DFT results

Within r²SCAN, a Zn atom (bonded to 4 O at 1.89 to 2.10 Å) (the lower in coupling of 2 such) in amorphous Ga-Zn oxide (Ga:Zn = 1:5) (defect-free, quenched sample 2) (remark: such values missed their lab check; a learned potential made the glass) is found to have a QCC C_Q for Zn-67 of -20.1 MHz and an asymmetry ηQ of the quadrupole coupling tensor of 0.58. Within LAK on r2SCAN geometries, a Zn atom (bonded to 4 O; 3.49 Å from the defect) at an O vacancy holding one H (charge +1; as H on metal; the missing O was bonded to 2 In, 1 Ga and 1 Zn; nearest metals Ga at 1.7 Å, Zn at 2.0 Å, In at 2.6 Å, In at 2.9 Å and Ga at 3.2 Å) in low-density non-crystalline InGaZnO4 (mass density 5.53 g/cm³) (remark: such values missed their lab check; a learned potential made the glass) is found to have a QCC C_Q for Zn-67 of 22.6 MHz. A Zn atom (bonded to 4 O; 2.05 Å from the defect) at an O vacancy (charge +2; the missing O was bonded to 2 In and 2 Zn; nearest metals Zn at 2.1 Å, In at 2.3 Å, In at 2.5 Å, Zn at 3.0 Å and Zn at 3.1 Å) in amorphous In-Zn oxide (In:Zn = 1:1) was studied in HSE06 on r2SCAN geometries (remark: such values missed their lab check; a learned potential made the glass), where its QCC C_Q for Zn-67 equals -17.9 MHz. Within LAK on r2SCAN geometries, a Zn atom (bonded to 4 O at 1.97 to 2.05 Å) in amorphous mixed oxide of indium, gallium and zinc in the atomic proportions 5:1:6 (no defects, quench #2) (remark: such values missed their lab check; a learned potential made the glass) is found to have a QCC C_Q for Zn-67 of 17.1 MHz. A Zn atom (bonded to 5 O; 2.59 Å from the defect) at interstitial H (charge +1; as a hydroxyl; nearest metals Ga at 2.6 Å, Zn at 2.6 Å, Ga at 2.6 Å, Ga at 2.9 Å and Ga at 3.3 Å) in amorphous mixed oxide of indium, gallium and zinc in the atomic proportions 2:3:1 was studied in r²SCAN (remark: such values missed their lab check; a learned potential made the glass), where its QCC C_Q for Zn-67 equals 8.4 MHz and its asymmetry ηQ of the quadrupole coupling tensor equals 0.43. Within r²SCAN, a Zn atom (bonded to 4 O; 3.30 Å from the defect) at an O vacancy holding two H (charge 0; as two H on metals; the missing O was bonded to 1 Ga and 3 Zn; nearest metals Zn at 2.0 Å, Zn at 2.1 Å, Ga at 2.6 Å, Zn at 2.8 Å and Zn at 3.3 Å) in amorphous mixed oxide of indium, gallium and zinc in the atomic proportions 1:3:6 (remark: such values missed their lab check; a learned potential made the glass) is found to have a QCC C_Q for Zn-67 of 27.2 MHz and an asymmetry ηQ of the quadrupole coupling tensor of 0.30. A Zn atom (bonded to 4 O; 3.44 Å from the defect) at an O vacancy holding two H (charge 0; as two H on metals; the missing O was bonded to 3 In and 1 Zn; nearest metals In at 2.1 Å, Zn at 2.3 Å, In at 2.5 Å, In at 2.6 Å and Zn at 3.4 Å) in amorphous mixed oxide of indium, gallium and zinc in the atomic proportions 1:1:2 was studied in r²SCAN (remark: such values missed their lab check; a learned potential made the glass; includes a lasting rearrangement of the glass), where its QCC C_Q for Zn-67 equals -16.4 MHz and its asymmetry ηQ of the quadrupole coupling tensor equals 0.64. Within r²SCAN, a Zn atom (bonded to 5 O at 1.90 to 2.37 Å) in amorphous Ga-Zn-O with Ga:Zn = 1:1 (no defects, quench #1) (remark: such values missed their lab check; a learned potential made the glass) is found to have a QCC C_Q for Zn-67 of -25.9 MHz and an asymmetry ηQ of the quadrupole coupling tensor of 0.50. A Zn atom (bonded to 4 O; 2.14 Å from the defect) at interstitial H (charge +1; as a hydroxyl; nearest metals Zn at 2.1 Å, Zn at 2.4 Å, In at 2.6 Å, In at 2.7 Å and Zn at 2.7 Å) in amorphous In-Zn-O with In:Zn = 1:3 was studied in HSE06 on r2SCAN geometries (remark: such values missed their lab check; a learned potential made the glass; includes a lasting rearrangement of the glass), where its QCC C_Q for Zn-67 equals -28.5 MHz. Within HSE06 on r2SCAN geometries, a Zn atom (bonded to 4 O at 1.94 to 2.05 Å) in amorphous mixed oxide of indium, gallium and zinc in the atomic proportions 2:1:1 (no defects, quench #3) (remark: such values missed their lab check; a learned potential made the glass) is found to have a QCC C_Q for Zn-67 of 22.5 MHz. Within r²SCAN, a Zn atom (neighbours O at 1.84, 1.89 and 1.95 Å; nearest metal Ga at 2.91 Å; 2.4 Å from the defect) at an O vacancy (charge +2; the missing O was bonded to 1 Ga and 2 Zn; nearest metals Zn at 2.4 Å, Zn at 2.6 Å, Ga at 2.8 Å, Ga at 3.4 Å and Ga at 3.4 Å) in amorphous mixed oxide of indium, gallium and zinc in the atomic proportions 1:3:2 (remark: such values missed their lab check; a learned potential made the glass) is found to have a QCC C_Q for Zn-67 of 53.1 MHz and an asymmetry ηQ of the quadrupole coupling tensor of 0.42. A Zn atom (bonded to 4 O; 3.21 Å from the defect) at an O vacancy holding one H (charge +1; as H on metal; the missing O was bonded to 3 In and 1 Zn; nearest metals In at 1.9 Å, Zn at 2.0 Å, In at 2.5 Å, In at 3.1 Å and Zn at 3.5 Å) in amorphous mixed oxide of indium, gallium and zinc in the atomic proportions 4:2:3 was studied in LAK on r2SCAN geometries (remark: such values missed their lab check; a learned potential made the glass), where its QCC C_Q for Zn-67 equals 14.6 MHz. A Zn atom (bonded to 4 O; 3.41 Å from the defect) at an O vacancy (charge +2; the missing O was bonded to 2 In and 1 Ga; nearest metals In at 2.2 Å, In at 2.5 Å, Ga at 3.0 Å, Ga at 3.1 Å and In at 3.3 Å) in amorphous In-Ga-Zn oxide (In:Ga:Zn = 3:1:2) was studied in HSE06 on r2SCAN geometries (remark: such values missed their lab check; a learned potential made the glass; includes a lasting rearrangement of the glass), where its QCC C_Q for Zn-67 equals 17.8 MHz. Within HSE06 on r2SCAN geometries, a Zn atom (bonded to 3 O and 2 H; to 4 O without the defect; 1.76 Å from the defect) at an O vacancy holding two H (charge 0; as two H on metals; the missing O was bonded to 4 Zn; nearest metals Zn at 1.9 Å, Zn at 2.0 Å, Zn at 2.1 Å, Zn at 2.1 Å and Zn at 3.7 Å) in amorphous mixed oxide of indium, gallium and zinc in the atomic proportions 1:1:4 (remark: such values missed their lab check; a learned potential made the glass; includes a lasting rearrangement of the glass) is found to have a QCC C_Q for Zn-67 of 10.9 MHz.